DFT results

Task: estimate the r²SCAN result for O-vacancy defect near the interface of an amorphous Al2O3 film on amorphous InGaZn4O7 (z = 1.4 Å into a-InGaZn4O7 (z = 0 at interface 2), bonding neighbors: 2 In, 2 Zn) (remark: one site in one model; a metastable level in HSE06; the glass itself may hold the carrier; the same calculation in HSE06 missed its lab check).
Answer: +1/0 CTL referenced to the VBM of amorphous InGaZn4O7 1.06 eV

Q: What does HISS give for H interstitial near the amorphous HfO2/amorphous InGaZn4O7 interface (depth of 2.7 Å in amorphous HfO2 from interface 1, 1 O neighbor(s) in charge state +1, 1 Ga and 1 Zn neighbor(s) in charge state -1) (remark: one site in one model; one charge is only metastable; the same calculation in HSE06 missed its lab check)?
A: The +1/0 CTL referenced to the VBM of amorphous InGaZn4O7 is 6.40 eV.